- Sr5Ga6 [Cmmm]: r²SCAN imaginary part of the interband dielectric function at 0.5 eV 25, imaginary part of the interband dielectric function at 0.75 eV 23, imaginary part of the interband dielectric function at 1 eV 14, imaginary part of the interband dielectric function at 1.25 eV 18, imaginary part of the interband dielectric function at 1.5 eV 19, imaginary part of the interband dielectric function at 2 eV 12
- La3PdPt2In3 [P-62m]: r²SCAN imaginary part of the interband dielectric function at 0.5 eV 52, imaginary part of the interband dielectric function at 0.75 eV 27, imaginary part of the interband dielectric function at 1 eV 22, imaginary part of the interband dielectric function at 1.25 eV 26, imaginary part of the interband dielectric function at 1.5 eV 27, imaginary part of the interband dielectric function at 2 eV 18
- TeSe [I4/mmm]: r2SCAN+rVV10 imaginary part of the interband dielectric function at 3 eV 3.0, imaginary part of the interband dielectric function at 5 eV 0.82
- La2AlSn8 [P4/mmm]: r²SCAN imaginary part of the interband dielectric function at 3 eV 12, imaginary part of the interband dielectric function at 5 eV 5.5
- Pd6SiAs2 [P-62m]: r²SCAN imaginary part of the interband dielectric function at 3 eV 13, imaginary part of the interband dielectric function at 5 eV 7.2
- Ba2Zn4AlSi3 [P-4m2]: r²SCAN imaginary part of the interband dielectric function at 0.5 eV 46, imaginary part of the interband dielectric function at 0.75 eV 21, imaginary part of the interband dielectric function at 1 eV 18, imaginary part of the interband dielectric function at 1.25 eV 14, imaginary part of the interband dielectric function at 1.5 eV 12, imaginary part of the interband dielectric function at 2 eV 19
- MnPd6Cu [Fm-3m]: r²SCAN imaginary part of the interband dielectric function at 0.5 eV 60, imaginary part of the interband dielectric function at 0.75 eV 41, imaginary part of the interband dielectric function at 1 eV 33, imaginary part of the interband dielectric function at 1.25 eV 28, imaginary part of the interband dielectric function at 1.5 eV 25, imaginary part of the interband dielectric function at 2 eV 19
- NbZn2Ga [P4/mmm]: r²SCAN imaginary part of the interband dielectric function at 3 eV 14, imaginary part of the interband dielectric function at 5 eV 15
- Sc8IrGa3 [P6_3mc]: r²SCAN imaginary part of the interband dielectric function at 0.5 eV 52, imaginary part of the interband dielectric function at 0.75 eV 38, imaginary part of the interband dielectric function at 1 eV 29, imaginary part of the interband dielectric function at 1.25 eV 33, imaginary part of the interband dielectric function at 1.5 eV 31, imaginary part of the interband dielectric function at 2 eV 20
- La2BiSb4 [P-4m2]: r2SCAN+rVV10 imaginary part of the interband dielectric function at 3 eV 15, imaginary part of the interband dielectric function at 5 eV 8.6
- LaAuIn [P-62m]: r²SCAN imaginary part of the interband dielectric function at 3 eV 11, imaginary part of the interband dielectric function at 5 eV 7.0
- Y5PtIn2 [Pbam]: r²SCAN imaginary part of the interband dielectric function at 3 eV 8.8, imaginary part of the interband dielectric function at 5 eV 7.1
- YScAg [I4mm]: r²SCAN imaginary part of the interband dielectric function at 0.5 eV 54, imaginary part of the interband dielectric function at 0.75 eV 31, imaginary part of the interband dielectric function at 1 eV 21, imaginary part of the interband dielectric function at 1.25 eV 21, imaginary part of the interband dielectric function at 1.5 eV 16, imaginary part of the interband dielectric function at 2 eV 18
- Ba2GeBiAs [P21/m]: r2SCAN+rVV10 imaginary part of the interband dielectric function at 3 eV 10, imaginary part of the interband dielectric function at 5 eV 7.4
- Ca6Al2Sb [Immm]: r²SCAN imaginary part of the interband dielectric function at 0.5 eV 52, imaginary part of the interband dielectric function at 0.75 eV 28, imaginary part of the interband dielectric function at 1 eV 20, imaginary part of the interband dielectric function at 1.25 eV 20, imaginary part of the interband dielectric function at 1.5 eV 17, imaginary part of the interband dielectric function at 2 eV 12
- BaRh [Cmcm]: r²SCAN imaginary part of the interband dielectric function at 0.5 eV 19, imaginary part of the interband dielectric function at 0.75 eV 9.9, imaginary part of the interband dielectric function at 1 eV 7.9, imaginary part of the interband dielectric function at 1.25 eV 11, imaginary part of the interband dielectric function at 1.5 eV 15, imaginary part of the interband dielectric function at 2 eV 19
- CuAu6Ga2 [C2/m]: r²SCAN imaginary part of the interband dielectric function at 0.5 eV 102, imaginary part of the interband dielectric function at 0.75 eV 54, imaginary part of the interband dielectric function at 1 eV 31, imaginary part of the interband dielectric function at 1.25 eV 22, imaginary part of the interband dielectric function at 1.5 eV 17, imaginary part of the interband dielectric function at 2 eV 12
- ZrPd5Au6 [Cmmm]: r²SCAN imaginary part of the interband dielectric function at 3 eV 14, imaginary part of the interband dielectric function at 5 eV 5.8
- YScIr [C2/m]: r²SCAN imaginary part of the interband dielectric function at 0.5 eV 64, imaginary part of the interband dielectric function at 0.75 eV 31, imaginary part of the interband dielectric function at 1 eV 19, imaginary part of the interband dielectric function at 1.25 eV 20, imaginary part of the interband dielectric function at 1.5 eV 26, imaginary part of the interband dielectric function at 2 eV 15
- Ni2HfSn [P6_3/mmc]: r²SCAN imaginary part of the interband dielectric function at 3 eV 16, imaginary part of the interband dielectric function at 5 eV 12
- BaCaAg2In2 [P-3m1]: r²SCAN imaginary part of the interband dielectric function at 3 eV 6.1, imaginary part of the interband dielectric function at 5 eV 5.1
- Ba3Au4Zn2Al2 [P-3m1]: r²SCAN imaginary part of the interband dielectric function at 3 eV 8.0, imaginary part of the interband dielectric function at 5 eV 5.5
- Au6Zn5Ga [Cmmm]: r²SCAN imaginary part of the interband dielectric function at 3 eV 9.7, imaginary part of the interband dielectric function at 5 eV 3.2
- Sc6CO5 [C2/m]: r²SCAN imaginary part of the interband dielectric function at 3 eV 0.93, imaginary part of the interband dielectric function at 5 eV 1.4
- Y2Pt8Sb [Amm2]: r²SCAN imaginary part of the interband dielectric function at 0.5 eV 87, imaginary part of the interband dielectric function at 0.75 eV 57, imaginary part of the interband dielectric function at 1 eV 55, imaginary part of the interband dielectric function at 1.25 eV 40, imaginary part of the interband dielectric function at 1.5 eV 31, imaginary part of the interband dielectric function at 2 eV 21
- LaRhSn5 [P4/mmm]: r²SCAN imaginary part of the interband dielectric function at 3 eV 18, imaginary part of the interband dielectric function at 5 eV 6.2
- Ti8CuC4 [C2/m]: r²SCAN imaginary part of the interband dielectric function at 0.5 eV 70, imaginary part of the interband dielectric function at 0.75 eV 45, imaginary part of the interband dielectric function at 1 eV 35, imaginary part of the interband dielectric function at 1.25 eV 28, imaginary part of the interband dielectric function at 1.5 eV 22, imaginary part of the interband dielectric function at 2 eV 13
- Ca8RhAg2 [C2/m]: r²SCAN imaginary part of the interband dielectric function at 3 eV 3.4, imaginary part of the interband dielectric function at 5 eV 3.2
- Mg4Al3 [P6/mmm]: r²SCAN imaginary part of the interband dielectric function at 0.5 eV 150, imaginary part of the interband dielectric function at 0.75 eV 74, imaginary part of the interband dielectric function at 1 eV 60, imaginary part of the interband dielectric function at 1.25 eV 37, imaginary part of the interband dielectric function at 1.5 eV 24, imaginary part of the interband dielectric function at 2 eV 13
- Zn13Al3 [Amm2]: r²SCAN imaginary part of the interband dielectric function at 0.5 eV 110, imaginary part of the interband dielectric function at 0.75 eV 65, imaginary part of the interband dielectric function at 1 eV 56, imaginary part of the interband dielectric function at 1.25 eV 59, imaginary part of the interband dielectric function at 1.5 eV 60, imaginary part of the interband dielectric function at 2 eV 36
- V4Zn [I4/mmm]: r²SCAN imaginary part of the interband dielectric function at 0.5 eV 74, imaginary part of the interband dielectric function at 0.75 eV 48, imaginary part of the interband dielectric function at 1 eV 43, imaginary part of the interband dielectric function at 1.25 eV 37, imaginary part of the interband dielectric function at 1.5 eV 29, imaginary part of the interband dielectric function at 2 eV 24
- VCoAl2 [P4/mmm]: r²SCAN imaginary part of the interband dielectric function at 0.5 eV 60, imaginary part of the interband dielectric function at 0.75 eV 43, imaginary part of the interband dielectric function at 1 eV 35, imaginary part of the interband dielectric function at 1.25 eV 28, imaginary part of the interband dielectric function at 1.5 eV 23, imaginary part of the interband dielectric function at 2 eV 17